ScMn4As2 in P42/mnm | r²SCAN | mean atomic volume: 15.4 A^3/atom
Ra3CdTa2O9 in P-3m1 | r²SCAN | mean atomic volume: 15.0 A^3/atom
La4Pd3Pt in Pmm2 | r²SCAN | mean atomic volume: 25.5 A^3/atom
LiMnInF6 in P42nm | r2SCAN+U | mean atomic volume: 12.5 A^3/atom
RbScTiBr6 in C2/c | r2SCAN+U+rVV10 | mean atomic volume: 34.4 A^3/atom
KYTeS in R3m | r2SCAN+rVV10 | mean atomic volume: 29.9 A^3/atom
Rb2Pd2NpTe4 in C2/m | r2SCAN+rVV10 | mean atomic volume: 31.4 A^3/atom
SrCa in Pmma | r²SCAN | mean atomic volume: 49.5 A^3/atom
BaNi2Zn3 in Cmcm | r²SCAN | mean atomic volume: 17.7 A^3/atom
TiNbMo4 in Cmmm | r²SCAN | mean atomic volume: 16.0 A^3/atom
Ni2I3Br in C2/m | r2SCAN+U+rVV10 | mean atomic volume: 28.7 A^3/atom
KFeHBP2O9 in P-1 | r2SCAN+U | mean atomic volume: 11.4 A^3/atom